First-principles data

CCSD(T)//ωB97X-D3(BJ) run on Ga(CH3O)F2 + CH3OH → Ga(CH3O)2F + HF (gas-phase protonolysis) finished: 298 K reaction enthalpy = 18.2 kJ mol⁻¹
r2SCAN+rVV10//rev-vdW-DF2 run on the reaction MoH2Cp2* → MoH2(Cp)* + (Cp)* on Mo(110) precovered with 11.4 NH per nm², 1.75 nm² cell (remark: the same calculation in rev-vdW-DF2 missed its lab check on clean surfaces' barriers) finished: transition-state energy relative to the gas-phase reactant = 0.92 eV
r2SCAN+rVV10 run on two α-In2Se3-type Al2Se3 layers, the upper one fourfold side up and the lower one fourfold side down, sliding from AbBcA BaCcB to AbBcA CbAaC stacking, stacking sequence read from the bottom up, capital letters denote anions (remark: not checked against measurements) finished: single-layer 2D elastic constant C11 = 108.7 N/m, single-layer 2D elastic constant C12 = 34.4 N/m
r2SCAN on r2SCAN+rVV10 geometries run on isolated slab with 6 metal-atom layers built from bulk ferroelectric Pca21 Hf0.5Zr0.5O2 in the (100) orientation, polar along c, Hf and Zr alternating plane by plane, 1×2 supercell, clean, 1 Ba replacing Hf and 1 missing O per 51 Å² cell, dopants placed in the surface cation layer of the face that had the lower vacuum level prior to doping (remark: the same calculation in r2SCAN+rVV10 missed its lab check) finished: ΔE_seg(Ba) relative to the central layer, negative favors segregation = -2.742 eV per Ba
HISS + transition-state theory with a kT/h prefactor run on an O vacancy near the interface of amorphous Al2O3 on monolayer MoS2, 6.2 Å into the amorphous Al2O3 from interface 1, total charge 0, reaction: the O vacancy + H2 → 2 H on its cations (remark: one path at one site in one model; may include a change elsewhere in the stack; more than one step, with one saddle converged; not checked against measurements) finished: log10(k_rev/s⁻¹) with zero-point energy correction at 125 °C = -27.3, log10(k_rev/s⁻¹) with zero-point energy correction at 400 °C = -10.6
rev-vdW-DF2 run on reaction Al(hfac)Cl2* → AlCl2* + hfac* on Al/Cu-terminated θ-CuAl2(101), hfac: hexafluoroacetylacetonate (remark: DFT didn't follow the whole path) finished: length of the breaking Al-O bond in the transition state = 1.79 Å, modulus of the imaginary harmonic frequency of the transition structure on a rigid slab = 58 cm⁻¹, net Bader charge of the adsorbate at the transition state = -1.44 e, ΔZPE‡ (forward) = -0.04 eV
LAK on r2SCAN geometries run on amorphous Ga-Zn mixed oxide with a molar Ga-to-Zn ratio of 5:1, O atom (bonded to 3 Ga; 3.15 Å from the defect) at interstitial H (charge +1; as a hydroxyl; nearest metals Ga at 2.4 Å, Ga at 2.5 Å, Ga at 2.5 Å, Zn at 3.0 Å and Ga at 3.1 Å) (remark: such values missed their lab check; a learned potential made the glass) finished: ¹⁷O NMR quadrupolar coupling parameter C_Q = 6.11 MHz
r2SCAN molecular dynamics run on initially bare cubic TaN(100), then modified (added F: 10.4 per nm²), recoil ejection of F from the surface, topmost F, bonded to 1 surface Ta atom, initial velocity along the outward normal, 0.77 nm² supercell, T = 0 K (remark: not checked against measurements; r2SCAN probably overstates the slab's magnetism) finished: residual outward Ek of escaped F (est., E_recoil = 6.123 eV) = 0.19 eV, residual outward Ek of escaped F (est., E_recoil = 8.61 eV) = 2.65 eV
PBEsol + Landauer transport run on Ru at the Σ9 (114)[1-10] symmetric tilt grain boundary in fcc Cu, substitutional at Cu site, 0.92 solute atoms/nm² (remark: the same calculation in r2SCAN missed its lab check on pure metals' clean boundaries; a lower structure may exist; may not be converged) finished: additional specific resistance due to the solute = 0.131 fΩ m², RA product = 0.248 fΩ m², ⟨R⟩, average electron reflection probability = 22.0 %, area-normalised Landauer conductance, G/A = 0.8857 ×10¹⁵ S/m²
DFT (r2SCAN) run on rutile O2Sn, Ca(Sn), net spin moment: 1 μB for charge -1, 0 μB for charge -2 (remark: such values missed their lab check) finished: 0 K emission peak width (FWHM) for capture of a CBM electron by the -1 charge state = 0.37 eV
HSE06 on r2SCAN geometries run on amorphous In-Zn mixed oxide with a molar In-to-Zn ratio of 1:2, O atom (bonded to 2 In and 2 Zn; 2.78 Å from the defect) at an O vacancy holding one H (charge -1; as H on metal; the missing O was bonded to 2 In and 2 Zn; nearest metals In at 1.9 Å, Zn at 2.1 Å, Zn at 2.1 Å, In at 2.2 Å and Zn at 3.5 Å) (remark: such values missed their lab check; a learned potential made the glass; it may ionize in a larger cell; metals trap two of the electrons, and in HSE06 such forms are almost never as stable as charge +1) finished: ¹⁷O NMR quadrupolar coupling parameter C_Q = 4.13 MHz
transition-state theory on PBEsol run on a single W adatom on Al(111) under 1.5% of biaxial tension (remark: not checked against measurements; the prefactor is assumed, and may be tenfold off) finished: single-path hopping rate in the most favourable direction at 25 °C = 4000 s⁻¹, single-path hopping rate in the most favourable direction at 100 °C = 350000 s⁻¹, single-path hopping rate in the most favourable direction at 250 °C = 6.3e+07 s⁻¹, single-path hopping rate in the most favourable direction at 400 °C = 1.2e+09 s⁻¹
hybrid DFT (HSE06) run on o-HfO2 (No. 29), La(Hf), charge +1, spin 1, about C1 symmetry, nucleus: O with 2 Hf at 2.02 to 2.13 Å, 1 O at 2.29 Å and 1 La at 2.49 Å, 2.29 Å from the atom with the most spin (remark: a lower, rearranged state exists; the defect's images may have set the spin's place; the electron may be partly the host's own) finished: Np↑ − Np↓ in the atom's PAW sphere = 0.319 electrons
DFT (r2SCAN) run on CuAu-I ordered In0.5Ga0.5As, Pd(Ga), net spin moment: 1 μB for charge 0, 0 μB for charge -1 (remark: one charge would lose its carrier to a band) finished: generalised configuration coordinate offset ΔQ between the 0 and -1 charge states = 3.53 amu^½ Å, max. atomic displacement, 0/-1 = 0.21 Å
r2SCAN+rVV10 run on α-cristobalite SiO2(101) surface with 4.9 single silanol groups per nm², band of the Si-O stretch of O bonded to Ru and Si (mixed with the Si-O stretch of OH bonded to Si; one mode per cell) at the reacting site after the step O-Ru(C5H5)* + HCOOH → O-Ru(O2CH)* + CpH (earlier: RuCp2 binds at O-H and loses Cp as CpH), simulation cell of 1.6 nm² (remark: not checked against measurements; the product may have lower forms) finished: IIR per cell (E ⊥ surface) = 300 km/mol
RPBE ΔSCF on r2SCAN+rVV10 geometries run on fully NH-covered TiN(111), with NH on the N sites that continue the bulk lattice, F atom (in F3Ti; bonded to Ti; one of 3 alike) of the adsorbed product of the step N-H* + TiF4 → N-TiF3* + HF, adsorbed at an areal density of 1.08/nm² (remark: its lab check passed, but had no case like this; an idealized termination; the product may have lower forms) finished: F 1s binding energy (referenced to the Fermi level, calibrated to one measured line) = 685.21 eV
hybrid DFT (HSE06) run on ordered AlSb0.5As0.5 (No. 115), Cl(As), ordered compound, μi set to the pure elements (remark: not checked against measurements) finished: defect formation enthalpy with the Fermi energy at midgap = 1.06 eV, favoured charge state with the Fermi energy at the middle of the band gap = 2 e, defect formation energy at the valence band maximum (q = +2) = -0.28 eV, defect formation energy at the valence band maximum (q = 0) = 1.21 eV
r2SCAN+rVV10 run on one zinc atom on free-standing monolayer 1H-WSe2 with a vacancy of one tungsten and all its six selenium neighbours (remark: not checked against measurements; the empty opening is metastable; the atom falls into the opening, which then holds it; leaving the opening costs more) finished: trans-sheet penetration energy barrier measured from the as-landed position = 0.00 eV
hybrid DFT (HSE06) run on amorphous HfO2 film on amorphous In3GaZn2O8, Zn atom (bonded to 5 O at 1.97 to 2.08 Å; bonded to the added O; 0.4 Å into the amorphous In3GaZn2O8 from the interface) at interstitial O (charge -2; 0.8 Å into the amorphous In3GaZn2O8 from the interface) in a stack (remark: one small model of the interface; includes a wider rearrangement of the stack) finished: IAO-derived net atomic charge q(Zn) in the ground state = 1.53 e
HSE06 on r2SCAN geometries run on a-InGaZnO (In:Ga:Zn = 1:3:2), O atom (bonded to 1 In, 1 Ga and 1 Zn; 3.55 Å from the defect) at an O vacancy holding one H (charge -1; as H on metal; the missing O was bonded to 2 Ga and 2 Zn; nearest metals Ga at 1.8 Å, Zn at 2.2 Å, Ga at 2.4 Å, Zn at 3.3 Å and Ga at 3.6 Å) (remark: such values missed their lab check; a learned potential made the glass; metals trap two of the electrons, and in HSE06 such forms are almost never as stable as charge +1) finished: ¹⁷O NMR quadrupolar coupling parameter C_Q = 6.76 MHz
rev-vdW-DF2//r2SCAN+rVV10 run on Si(100)-(2×1), with one H on each dimer atom, etch step (*Si)2SiI2 → the surface without it + SiI2(g) (SiI2 leaving; once the site has reacted with 1 HI), 1.18 nm² cell (remark: r2SCAN+rVV10 missed its lab check on desorption) finished: rxn energy (to sep. products) = 2.80 eV
hybrid DFT (HSE06) run on MgO (Fm-3m), Pt on Mg's site, net spin 2 μB at charge 0 and 1 μB at charge -1 (remark: such values missed their lab check) finished: free-to-bound emission linewidth at 0 K (hole capture in charge state -1) = 0.69 eV
binary-encounter-Bethe (BEB) theory on Hartree-Fock orbitals with an ωB97M-V threshold run on gaseous ScEt2(NH2), name: amidodiethylscandium (remark: not checked against measurements) finished: total EI cross section (70 eV) = 17.9 Å², total EI cross section (100 eV) = 17.4 Å², total EI cross section (200 eV) = 13.7 Å², total EI cross section (500 eV) = 8.01 Å², total EI cross section (1000 eV) = 4.85 Å²
rev-vdW-DF2 run on Ru(0001), with a quarter layer of O in hcp hollows (2×2), band of the antisymmetric C-H stretch of CH3 bonded to N (the lower in wavenumber of 2 such; 2 modes per cell) at the reacting site after the step SiMe3(NMe2) → SiMe3* + NMe2*, simulation cell of 1.0 nm² (remark: such values missed their lab check in r2SCAN+rVV10; the product may have lower forms) finished: intensity-weighted band centre (harmonic) = 2949 cm⁻¹